Computed values

## Ni3MgCaB (P6/mmm, #191)
r2SCAN results
unsigned quadrupole coupling constant (QCC) of Ni: 5.02 MHz
highest NQR transition frequency for Ni: 2.54 MHz
principal EFG component Vzz at the B site: -0.29 ×10²¹ V/m²
boron electric field gradient (EFG) asymmetry parameter: 0.00
unsigned quadrupole coupling constant (QCC) of B: 0.282 MHz
highest NQR transition frequency for B: 0.141 MHz

## C14H24Ag2F4O4S4 (P-1)
r2SCAN+rVV10 shifted to the HSE06 gap results
direct absorption onset at α = 1 μm⁻¹: 4.94 eV
calculated E_onset − Eg: 0.10 eV
direct absorption onset at α = 10 μm⁻¹: 6.02 eV
absorption coefficient at 589 nm from direct transitions: 0.00 per μm
η_max of an ideal 0.5 μm thick solar cell (direct transitions only): 0.0 %

## Pt4IrNb5 (P4/mmm, #123)
r2SCAN results
compression modulus: 252 GPa

## YEuF5 (C2/c, #15)
HSE06 results
calculated minimum direct band gap: 3.66 eV

## RaAl(BO3)F2 (P-62c)
r2SCAN results
principal EFG component Vzz at the B site: 2.53 ×10²¹ V/m²
boron electric field gradient (EFG) asymmetry parameter: 0.00
unsigned quadrupole coupling constant (QCC) of B: 2.48 MHz
highest NQR transition frequency for B: 1.24 MHz
principal EFG component Vzz at the O site: 6.71 ×10²¹ V/m²
oxygen electric field gradient (EFG) asymmetry parameter: 0.31

## MgFe2SbO6 (P1)
HSE06 results
size of the largest magnetic moment inside any iron atomic sphere: 3.99 μ_B

## Ti3SnO8 (P2)
r2SCAN results
Ti 3d electron count per atom (filled states): 1.9
DOS-weighted average of E − E_VBM over occupied Ti 3d states: -3.08 eV
Sn 5s electron count per atom (filled states): 0.6
DOS-weighted average of E − E_VBM over occupied Sn 5s states: -6.39 eV
Sn 5p electron count per atom (filled states): 0.8
DOS-weighted average of E − E_VBM over occupied Sn 5p states: -4.04 eV

## AgMg7 (Fm-3m, #225)
r2SCAN results
remark: metallic, and in good metals electrons carry most of the heat
ratio of bulk to shear moduli (K/G): 4.46
longitudinal wave velocity: 4.57 km/s
transverse acoustic velocity: 1.90 km/s
Debye-averaged speed of sound: 2.15 km/s
θ_Debye: 231 K
κph,min: 0.61 W m⁻¹ K⁻¹